First-principles data

GGA-PBEsol gives an In_V center in V2PdAuS4 in P-3m1 (1 in every 8 substituted) a density of states within about 0.4 eV of the Fermi level of 0.425 states/eV per atom, a spin polarisation near the Fermi level of -0.65 %, a net spin moment of the cell of 2.452 μB and a largest spin moment on one atom of 0.616 μB. r²SCAN gives a Sb_Te center (site 6 of 6) in HfMo3Se2Te6 in P3m1 (1 in every 24 substituted) a density of states within about 0.4 eV of the Fermi level of 0.226 states/eV per atom. GGA-PBEsol predicts that RhIn2S4 in Imma has a density of states within about 0.4 eV of the Fermi level of 0.246 states/eV per atom. WC predicts that CaPd4Al6 in P-6m2 has a density of states within about 0.4 eV of the Fermi level of 0.349 states/eV per atom. rMS-RPBEl predicts that a Ti_Zr center in ZrNb3C3 in R3m (1 in every 4 substituted) has a density of states within about 0.4 eV of the Fermi level of 0.546 states/eV per atom. r2SCAN+SOC gives AuCu2In in I-4m2 a density of states within about 0.4 eV of the Fermi level of 0.282 states/eV per atom. TM gives Na substituting for Ca in CaIn2Ge2 in P-3m1 (1 in 6) a density of states within about 0.4 eV of the Fermi level of 0.165 states/eV per atom. r²SCAN gives a v_Yb^0 center in YbIr2 in Fd-3m (simulation box of 24 atoms) (remark: doubtful: the average over energy may be far from the value at the Fermi level itself, and can even change the other way) a density of states within about 0.4 eV of the Fermi level of 0.984 states/eV per atom. r²SCAN gives a Fe_Ru center (8-fold site) in V4Ru3Co in P4/mmm (1 in every 12 substituted) a density of states within about 0.4 eV of the Fermi level of 0.976 states/eV per atom, a spin polarisation near the Fermi level of 45.02 %, a net spin moment of the cell of 16.75 μB and a largest spin moment on one atom of 2.213 μB. r2SCAN+SOC gives SrYGa4 in I-4m2 a density of states within about 0.4 eV of the Fermi level of 0.512 states/eV per atom. r²SCAN gives a Cd_Al center (12-fold site) in CoAg2Al2 in I4mm (1 in every 10 substituted) a density of states within about 0.4 eV of the Fermi level of 0.377 states/eV per atom, a spin polarisation near the Fermi level of -20.92 % and a largest spin moment on one atom of 1.232 μB. rev-vdW-DF2 gives Ca3Mg2Al in P2/m a density of states within about 0.4 eV of the Fermi level of 0.653 states/eV per atom. GGA-PBEsol predicts that a v_C^0 center (site 1 of 3) in Ge3Si4C3 in Cm (simulation box of 30 atoms) has a density of states within about 0.4 eV of the Fermi level of 0.199 states/eV per atom. WC predicts that VO2 (vanadium dioxide) in Cmcm has a density of states within about 0.4 eV of the Fermi level of 0.454 states/eV per atom, a spin polarisation near the Fermi level of 97.63 % and a largest spin moment on one atom of 1.659 μB. GGA-PBEsol predicts that HfNb2WC4 in Cm has a density of states within about 0.4 eV of the Fermi level of 0.336 states/eV per atom, a shear modulus (Hill average) of 215.2 GPa, a Young's modulus (Hill average) of 527.0 GPa, a Poisson's ratio (Hill average) of 0.225, a longitudinal speed of sound in a polycrystal of 7.353 km/s and a transverse speed of sound in a polycrystal of 4.381 km/s. r2SCAN+rVV10 gives a Sc_V center in WVS4 in P-3m1 (1 in every 6 substituted) a density of states within about 0.4 eV of the Fermi level of 0.174 states/eV per atom, a spin polarisation near the Fermi level of 14.35 %, a net spin moment of the cell of 4.143 μB and a largest spin moment on one atom of 0.987 μB. r2SCAN+rVV10 predicts that Cs2AgPbCl6 in I4/m has a density of states within about 0.4 eV of the Fermi level of 0.158 states/eV per atom. vdW-DF-cx predicts that Sc2RuAl3 in P63/mmc has a density of states within about 0.4 eV of the Fermi level of 0.638 states/eV per atom. MS1 gives a Bi_Ti center (site 2 of 2) in TiAl3 (titanium trialuminide) in I4/mmm (dopant: Bi, 12.5%) a density of states within about 0.4 eV of the Fermi level of 0.371 states/eV per atom. LDA gives an As_V center in VPt3 in Pm-3m (dopant: As, 25%) a density of states within about 0.4 eV of the Fermi level of 1.086 states/eV per atom, a spin polarisation near the Fermi level of 30.68 %, a net spin moment of the cell of 2.868 μB and a largest spin moment on one atom of 0.859 μB. AM05 gives Hf3CrAl3Ge2 in P31m a density of states within about 0.4 eV of the Fermi level of 0.512 states/eV per atom. HISS predicts that W substituting for Sc in ScFe4Ga in F-43m (1 in 4) has a density of states within about 0.4 eV of the Fermi level of 0.330 states/eV per atom, a spin polarisation near the Fermi level of -17.83 %, a net spin moment of the cell of 40.7 μB and a largest spin moment on one atom of 3.012 μB. r2SCAN+D3(BJ) predicts that KOsOCl4 in P-1 has a density of states within about 0.4 eV of the Fermi level of 0.439 states/eV per atom, a spin polarisation near the Fermi level of -53.57 % and a largest spin moment on one atom of 0.665 μB. HSEsol gives a neutral Mg interstitial in Mg2YSnN in P4/mmm (30-atom cell) a density of states within about 0.4 eV of the Fermi level of 0.185 states/eV per atom. GGA-PBEsol gives a Ga_Ge center (next to 4 Ni, 4 Pd and 1 Ti) in TiPdNi2Ge2 in P4mm (1 in every 8 substituted) a density of states within about 0.4 eV of the Fermi level of 0.901 states/eV per atom, a net spin moment of the cell of 0.000 μB and a largest spin moment on one atom of 0.000 μB. rev-vdW-DF2 gives a v_Y^0 center (20-fold site) in YRh2Pt in C2/m (simulation box of 36 atoms) a density of states within about 0.4 eV of the Fermi level of 0.809 states/eV per atom. GGA-PBEsol predicts that Cd substituting for Ni in Ni2In3 in P-3m1 (1 in 12) has a density of states within about 0.4 eV of the Fermi level of 0.318 states/eV per atom. HSE06 gives a Nb_Zr center in AlB2-type zirconium diboride in P6/mmm (1 in every 8 substituted) a density of states within about 0.4 eV of the Fermi level of 0.128 states/eV per atom. GGA-PBEsol gives a v_Ni^0 center in PdNi3GeSi3 in R3 (simulation box of 32 atoms) (remark: doubtful: the average over energy may be far from the value at the Fermi level itself, and can even change the other way) a density of states within about 0.4 eV of the Fermi level of 0.400 states/eV per atom. r²SCAN gives a v_B^0 center in MgRh2PdB in P4/mmm (simulation box of 30 atoms) a density of states within about 0.4 eV of the Fermi level of 0.840 states/eV per atom. GGA-PBEsol predicts that a Si_C^0 center (site 3 of 3) in SiC (silicon carbide) in Imm2 (simulation box of 30 atoms) has a density of states within about 0.4 eV of the Fermi level of 0.154 states/eV per atom. GGA-PBEsol gives a neutral Ga-on-Si antisite in BaCaGa2Si2 in P63/mmc (36-atom cell) a density of states within about 0.4 eV of the Fermi level of 0.371 states/eV per atom.